Formula; System; Theory; Remark; Result
amorphous gallium-zinc oxide (2:1 Ga:Zn); "O atom (bonded to 1 Ga and 2 Zn; 2.95 Å from the defect) at an O vacancy (charge 0; the missing O was bonded to 2 Ga and 1 Zn; nearest metals Ga at 1.2 Å, Ga at 1.5 Å, Zn at 2.7 Å, Ga at 3.5 Å and Zn at 3.6 Å)"; r2SCAN; "such values missed their lab check; a learned potential made the glass; includes a lasting rearrangement of the glass"; "¹⁷O quadrupolar coupling constant C_Q 4.60 MHz; EFG tensor asymmetry 0.80"
amorphous In-Zn oxide (In:Zn = 1:5); O atom (bonded to 2 In and 2 Zn at 1.97 to 2.33 Å), defect-free, quenched sample 6; LAK on r²SCAN geometries; "such values missed their lab check; a learned potential made the glass"; ¹⁷O quadrupolar coupling constant C_Q 1.58 MHz
amorphous gallium-zinc oxide (1:2 Ga:Zn); O atom (bonded to 2 Ga and 1 Zn at 1.85 to 2.02 Å), quenched, defect-free, sample ID 5; r²SCAN with semicore states; "such values missed their lab check; a learned potential made the glass"; ¹⁷O quadrupolar coupling constant C_Q -4.15 MHz
amorphous indium-gallium oxide (1:2 In:Ga); "O atom (bonded to 3 Ga; 3.30 Å from the defect) at an O vacancy holding one H (charge -1; as H on metal; the missing O was bonded to 3 In and 1 Ga; nearest metals Ga at 1.8 Å, In at 2.2 Å, In at 2.4 Å, In at 2.7 Å and Ga at 2.8 Å)"; LAK on r²SCAN geometries; "such values missed their lab check; a learned potential made the glass; metals trap two of the electrons, and in HSE06 such forms are almost never as stable as charge +1; includes a lasting rearrangement of the glass"; ¹⁷O quadrupolar coupling constant C_Q 3.70 MHz
amorphous phase of In-Ga-Zn-O with 1:3:6 cation stoichiometry; "O atom (bonded to 1 In and 2 Zn; to 1 In, 1 Ga and 2 Zn without the defect; 2.79 Å from the defect) at interstitial H (charge -1; as a hydroxyl; nearest metals Zn at 2.3 Å, Zn at 2.4 Å, Ga at 2.6 Å, Zn at 2.6 Å and In at 3.0 Å)"; LAK on r²SCAN geometries; "such values missed their lab check; a learned potential made the glass; metals trap two of the electrons, and in HSE06 such forms are almost never as stable as charge +1; includes a lasting rearrangement of the glass"; ¹⁷O quadrupolar coupling constant C_Q -3.46 MHz
amorphous phase of In-Ga-Zn-O with 2:1:2 cation stoichiometry; "O atom (bonded to 1 Ga and 3 Zn; 2.99 Å from the defect) at an O vacancy with one H 3.2 Å away (charge -1; as H on metal; the missing O was bonded to 1 In, 1 Ga and 2 Zn; the metals nearest to the vacant site are Ga at 1.5 Å, In at 1.9 Å, Zn at 2.2 Å, In at 3.0 Å and In at 3.6 Å)"; r2SCAN; "such values missed their lab check; a learned potential made the glass; metals trap two of the electrons, and in HSE06 such forms are almost never as stable as charge +1"; "¹⁷O quadrupolar coupling constant C_Q -3.89 MHz; EFG tensor asymmetry 0.68"
amorphous indium-gallium oxide (2:1 In:Ga); "O atom (bonded to 3 In; 3.72 Å from the defect) at an O vacancy holding one H (charge +1; as H on metal; the missing O was bonded to 3 In and 1 Ga; nearest metals In at 2.2 Å, In at 2.2 Å, In at 2.2 Å, Ga at 2.3 Å and Ga at 4.0 Å)"; LAK on r²SCAN geometries; "such values missed their lab check; a learned potential made the glass"; ¹⁷O quadrupolar coupling constant C_Q -5.02 MHz
amorphous Ga-Zn oxide (Ga:Zn = 5:1); O atom (bonded to 3 Ga at 1.78 to 2.09 Å), defect-free, quenched sample 3; r²SCAN with semicore states; "such values missed their lab check; a learned potential made the glass"; ¹⁷O quadrupolar coupling constant C_Q 5.90 MHz
amorphous In-Ga-Zn oxide (In:Ga:Zn = 2:1:3); "O atom (bonded to 3 In and 1 Zn; 3.28 Å from the defect) at interstitial H (charge +1; as a hydroxyl; nearest metals Zn at 2.4 Å, Zn at 2.4 Å, In at 2.5 Å, In at 2.6 Å and In at 2.7 Å)"; r2SCAN; "such values missed their lab check; a learned potential made the glass"; "¹⁷O quadrupolar coupling constant C_Q 1.12 MHz; EFG tensor asymmetry 0.74"
amorphous In-Ga-Zn oxide (In:Ga:Zn = 3:2:1); O atom (bonded to 2 In and 1 Zn at 1.92 to 2.08 Å), defect-free, quenched sample 7; LAK on r²SCAN geometries; "such values missed their lab check; a learned potential made the glass"; ¹⁷O quadrupolar coupling constant C_Q 6.37 MHz
Ga₂O₃ (amorphous); "O atom (bonded to 3 Ga; 2.48 Å from the defect) at an O vacancy (charge +2; the missing O was bonded to 3 Ga; nearest metals Ga at 1.9 Å, Ga at 2.4 Å, Ga at 2.7 Å, Ga at 3.0 Å and Ga at 3.2 Å)"; r2SCAN; "such values missed their lab check; a learned potential made the glass"; "¹⁷O quadrupolar coupling constant C_Q 6.97 MHz; EFG tensor asymmetry 0.11"
amorphous In2O3; "O atom (bonded to 4 In; 3.35 Å from the defect) at an O vacancy with one H 3.8 Å away (charge -1; as H on metal; the missing O was bonded to 3 In; the metals nearest to the vacant site are In at 1.8 Å, In at 1.9 Å, In at 2.2 Å, In at 3.5 Å and In at 3.5 Å)"; LAK on r²SCAN geometries; "such values missed their lab check; a learned potential made the glass; it may ionize in a larger cell; metals trap two of the electrons, and in HSE06 such forms are almost never as stable as charge +1"; ¹⁷O quadrupolar coupling constant C_Q 2.03 MHz